With LDA, we obtain for Al2 Pt8 Te1 [No. 123] (cell parameters taken from Pt₈In₂Te) an electronic density of states near the Fermi level (within about 0.4 eV) of 0.488 states/eV per atom.
Calculations on MnFePd [Cm] (on the lattice of MnFeNi) with vdW-DF yield an electronic density of states near the Fermi level (within about 0.4 eV) of 1.055 states/eV per atom and a maximum spin magnetic moment on a single atom of 1.586 μ_B.
Calculations on Co6 Ga2 Mn3 Si1 [No. 164] with PBE yield an electronic density of states near the Fermi level (within about 0.4 eV) of 0.456 states/eV per atom and a maximum spin magnetic moment on a single atom of 3.001 μ_B.
With PBE+D3(BJ), we obtain for MoReSn2S8 [P3m1] (-3% biaxial strain in the (0001) plane) an electronic density of states near the Fermi level (within about 0.4 eV) of 0.288 states/eV per atom, an E_strain of 28.00 meV atom⁻¹ and a mean in-plane stress σ∥ (positive = tensile) of -7.914 GPa.
With PBE+D3(BJ), we obtain for Mo1 Te8 W3 [No. 6] (+3.38% [001]/[100] shear strain) an electronic density of states near the Fermi level (within about 0.4 eV) of 0.318 states/eV per atom, an E_strain of 0.384 meV atom⁻¹ and a shear stress of -0.093 GPa.
Calculations on Mo1 N2 W1 [No. 9] ((010) in-plane biaxial strain of +0.5%) with TPSS yield an electronic density of states near the Fermi level (within about 0.4 eV) of 0.349 states/eV per atom.
Calculations on TiTaAl4 [Imma] (+3% uniaxial strain along [010]) with PBEsol yield an electronic density of states near the Fermi level (within about 0.4 eV) of 0.503 states/eV per atom, an E_strain of 7.063 meV atom⁻¹ and a tension-positive uniaxial stress of 4.734 GPa.
Calculations on Mo3 S6 Se2 Ta1 [No. 6] ((001) in-plane biaxial strain of +1%) with PBE+D3(BJ) (remark: doubtful) yield an electronic density of states near the Fermi level (within about 0.4 eV) of 0.246 states/eV per atom.
Calculations on Fe2 Ni9 Pt1 [No. 65] with PBEsol yield an electronic density of states near the Fermi level (within about 0.4 eV) of 1.097 states/eV per atom, a spin polarization near EF of -49.95 % and a maximum spin magnetic moment on a single atom of 2.816 μ_B.
Calculations on Ge1 Ni2 Si1 Ti2 [No. 11] ((010) in-plane biaxial strain of -0.5%) with PBEsol (remark: doubtful: the average over energy may be far from the value at the Fermi level itself, and can even change the other way) yield an electronic density of states near the Fermi level (within about 0.4 eV) of 0.540 states/eV per atom.
With LDA, we obtain for Co2 Ni1 Ru1 Si8 [No. 10] an electronic density of states near the Fermi level (within about 0.4 eV) of 0.344 states/eV per atom.
Calculations on NbCr3C4 [C2/m] (spins ferromagnetic) with r2SCAN yield an electronic density of states near the Fermi level (within about 0.4 eV) of 0.434 states/eV per atom, a spin polarization near EF of 51.43 % and a maximum spin magnetic moment on a single atom of 2.291 μ_B.
Calculations on Mo3 Re1 S8 [No. 44] with vdW-DF yield an electronic density of states near the Fermi level (within about 0.4 eV) of 0.289 states/eV per atom.
Calculations on Nb1 O8 Zr3 [No. 115] with rev-vdW-DF2 (remark: doubtful) yield an electronic density of states near the Fermi level (within about 0.4 eV) of 0.255 states/eV per atom.
Calculations on Ge1 Si7 W4 [No. 38] (at p = 2 GPa) with PBEsol yield an electronic density of states near the Fermi level (within about 0.4 eV) of 0.136 states/eV per atom.
Calculations on Mo1 O6 Re1 [No. 90] (cell parameters taken from WMoO₆) with PBE yield an electronic density of states near the Fermi level (within about 0.4 eV) of 0.219 states/eV per atom.
Calculations on α-silver difluoride [No. 61] ((001) in-plane biaxial strain of +1%) with LDA yield an electronic density of states near the Fermi level (within about 0.4 eV) of 0.530 states/eV per atom.
Calculations on Co6 Ge6 Mg1 [No. 191] ((101̄0) plane strained biaxially by +1%, remaining dimensions unchanged) with PBE yield an electronic density of states near the Fermi level (within about 0.4 eV) of 0.633 states/eV per atom, an E_strain of 3.359 meV atom⁻¹ and a mean in-plane stress σ∥ (positive = tensile) of 3.847 GPa.
With r²SCAN+D3(BJ), we obtain for Ga1 Ta1 Te4 [No. 10] an electronic density of states near the Fermi level (within about 0.4 eV) of 0.462 states/eV per atom.
With PBEsol, we obtain for Nb1 O8 V3 [No. 8] ((010)-layered antiferromagnetic order) an electronic density of states near the Fermi level (within about 0.4 eV) of 0.433 states/eV per atom, a maximum spin magnetic moment on a single atom of 1.079 μ_B and a relative energy vs. FM start of 11.81 meV per V atom.
With PBEsol, we obtain for CrPtO2 [C2/m] (-2% biaxial strain in the (010) plane) (remark: doubtful: the average over energy may be far from the value at the Fermi level itself, and can even change the other way) an electronic density of states near the Fermi level (within about 0.4 eV) of 0.159 states/eV per atom.
Calculations on cobalt diarsenide [No. 205] with optB88-vdW yield an electronic density of states near the Fermi level (within about 0.4 eV) of 0.907 states/eV per atom and a total energy with respect to the P21/c structure of 171.7 meV atom⁻¹.
With PBEsol, we obtain for B1 Co1 Fe1 [No. 8] (uniaxial [010] strain of +1.6%, laterally clamped) an electronic density of states near the Fermi level (within about 0.4 eV) of 0.877 states/eV per atom, a spin polarization near EF of -32.80 %, a maximum spin magnetic moment on a single atom of 1.995 μ_B and a tension-positive uniaxial stress of 6.161 GPa.
Calculations on La3 N3 O4 Ta2 [No. 119] (-2.25% uniaxial deformation along [110]) with r²SCAN+SOC yield an electronic density of states near the Fermi level (within about 0.4 eV) of 0.250 states/eV per atom.